Calculated properties

Task: estimate the DFT-PBEsol result for the (010) surface plane of TlTaS₃ in Pnma (slab thickness = 6.9 Å).
Answer: surface energy 0.28 J/m²

Task: estimate the SCAN result for the (100) surface plane of NaAlGe in P4/nmm (slab thickness = 10.5 Å) (remark: doubtful: it includes the strain energy of another functional's geometry).
Answer: surface energy 0.65 J/m²